DFT results

crystal	symmetry	case	method	remark	result	observed
Mo4S3Se2Te3	P3m1	-	PBE+D3(BJ)	doubtful	elastic constant C44 24.41 GPa; Poisson's ratio (Hill average) 0.237	-
beta-gallium(II) sulfide	-	isolated sheet, 2 monolayers	PBE+D3(BJ)	doubtful	hole mass (harmonic mean over directions) 4.345 m_e	-
Ni2HfSi2(100) surface	I4/mmm	7.5 Å thick film	RPBE	-	density of states within about 0.2 eV of the Fermi level 0.840 states/eV per atom	-
tetragonal WSi2	I4/mmm	-	DFT (r2SCAN)	-	density of states within about 0.2 eV of the Fermi level 0.071 states/eV per atom	-
ordered Hf0.5Zr0.5O2	C2/m	isolated sheet, 2 monolayers	PBE+D3(BJ)	-	cleavage energy 0.36 J/m²	-
Al4CuRu	R-3m	germanium at the aluminum position (next to 1 Cu and 3 Ru), sublattice concentration 1/16	DFT (LDA)	-	lattice constant a 4.002 Å; lattice constant c 20.45 Å; mean distance from the doped site to its 4 nearest neighbours 2.407 Å; change in volume per atom -0.726 %	-
titanium monoxide	P-62m	lead at the titanium position (6-fold site), 11.1% Pb doping	r2SCAN+SOC	-	density of states within about 0.4 eV of the Fermi level 0.205 states/eV per atom	-
ordered W0.5Mo0.5C	Pmm2	-	DFT (r2SCAN)	-	density of states within about 0.4 eV of the Fermi level 0.173 states/eV per atom	-
rhombohedral perovskite potassium niobate	-	iridium at the niobium position, sublattice concentration 1/9	PET-OMat-S (machine-learned potential)	-	substitution energy 7.58 eV	-
Ta2ZrC3	P-3m1	neutral carbon-site vacancy (next to 6 Ta), 24-atom supercell	DFT (PBEsol)	-	density of states within about 0.4 eV of the Fermi level 0.300 states/eV per atom	-
Sn2ZnO3	-	neutral O vacancy (next to 1 Sn and 3 Zn) in a sheet, 36-atom cell	DFT (r2SCAN)	doubtful: it relaxed to a cell whose proportions differ from the given one's by over 8%	electron affinity 2.89 eV	-
Nb2O5	-	neutral Nb vacancy (5-fold site) in a sheet, 28-atom cell	DFT (r2SCAN)	doubtful	ionization energy 9.24 eV	-
CdHgSeTe	P3m1	(11-20) surface, 9.1 Å film	DFT (r2SCAN)	-	electron affinity 4.38 eV	-
CuPt-ordered In0.5Al0.5P(11-20) surface	R3m	8.0 Å thick film	PW91	-	ionization energy 5.48 eV	-
RuCo5Ni	Cm	-	DFT (PBE)	-	density of states within about 0.2 eV of the Fermi level 1.419 states/eV per atom; spin polarisation near the Fermi level -41.47 %; largest spin moment on one atom 1.800 μB	-
CuPd3	I4/mmm	-	MACE-MPA-0 (machine-learned potential)	-	volume 14.7 Å³ per atom	-
SnCuAg2(010) surface	P21/m	9.3 Å thick film	DFT (r2SCAN)	-	work function 4.52 eV	-
NaMgF3	Pnma	(001) surface, 10.7 Å film	PBEsol+D3(BJ)	-	computed band gap 5.98 eV	-
Ti3CN2	P-3m1	-	DFT (PBE)	-	bulk modulus 267 GPa	-
Al4Ga4P3As5	Pm	germanium at the phosphorus position (next to 2 Al and 2 Ga), sublattice concentration 1/6	DFT (PBEsol)	-	lattice constant a 6.803 Å; lattice constant b 3.955 Å; lattice constant c 13.07 Å; mean distance from the doped site to its 4 nearest neighbours 2.442 Å; change in volume per atom 0.865 %	-
WAl4	P1	Cd substituting for Al (site 7 of 7), 1 in 24	vdW-DF-cx	-	density of states within about 0.4 eV of the Fermi level 0.323 states/eV per atom	-
AlInMgO4(11-20) surface	R3m	5.0 Å thick film	PBE0	-	computed band gap 3.82 eV	-
hcp cesium(0001) surface	-	8.8 Å thick film	r2SCAN+D3(BJ)	-	computed band gap 0.00 eV	bulk Cs (phase not stated): band gap 0 eV (metallic, no gap)
ZnCd4SeS4	Cm	-	MS2	doubtful: it includes the strain energy of another functional's geometry	energy of mixing from Cd4ZnS5 and Cd4ZnSe5 in the Cm structure 2.935 meV/atom	-
L12 FePd3	Pm-3m	-	LDA (VWN)	-	magnetic moment 1.08 μB per atom	saturation moment per atom 1 μB (Cu3Au type, approximate value)
ordered Sn0.25Si0.25Ge0.5	P-4m2	-	rev-vdW-DF2	-	volume 25.6 Å³ per atom	-
Sn2CGe	Pmn21	nitrogen at the carbon position, sublattice concentration 1/8	DFT (PBE)	-	density of states within about 0.4 eV of the Fermi level 0.140 states/eV per atom	-
Zr2Hf4Se7S5	-	isolated sheet	DFT (PBE)	doubtful: it includes the strain energy of another functional's geometry	energy of mixing from Hf2ZrS6 and Hf2ZrSe6 as such sheets -0.292 meV/atom	-
PdCo(11-20) surface	P-6m2	9.3 Å thick film	DFT (PBEsol)	-	magnetic moment 1.12 μB per atom	-
Li3PS2Se2(100) surface	P-421m	6.2 Å thick film	DFT (r2SCAN)	doubtful: it includes the strain energy of another functional's geometry	surface energy 0.26 J/m²	-
zinc-blende cadmium selenide(110) surface	-	6.6 Å thick film	hybrid DFT (HSE06)	-	computed band gap 2.34 eV	bulk CdSe (zincblende, F-43m): band gap 1.7 eV (300 K)
Au4Cr	I4/m	-	RPBE	doubtful: it includes the strain energy of another functional's geometry	formation energy -0.01 eV per atom	-